Task: estimate the MACE-MPA-0 (machine-learned potential) result for La$_{2}$Mn$_{2}$O$_{3}$Te$_{2}$ in #139 (remark: without LO-TO splitting).
Answer: highest zone-center phonon 434 cm⁻¹